1. Na4MgSiGeSe6 in P1: r2SCAN mean electron mass 0.78 m_e